Computed values

HISS predicts that H interstitial in amorphous In-Ga-Zn-O (In:Ga:Zn = 5:1:6) (site-averaged value) (remark: a learned potential made the glass; not checked against measurements) has a level depth EC − ε(+1/-1) with charge -1 limited to the hydride form of -0.73 eV.

DFT-r2SCAN predicts that N-doped amorphous In-Zn-O (one N_O, In:Zn = 1:3) (O site, d(O–In) = 2.08, 2.11, 2.35 Å and d(O–Zn) = 2.15 Å in the defect-free cell) (remark: a learned potential made the glass; not checked against measurements, and a related check on crystals missed; a single hole may be bound too weakly; one site in one model) has a charge-state transition level (+/0) under the CBM of -0.55 eV, a charge-state transition level (0/-) under the CBM of -0.08 eV, a charge-state transition level (+/0) referenced to the VBM of 1.56 eV and a charge-state transition level (0/-) referenced to the VBM of 1.09 eV.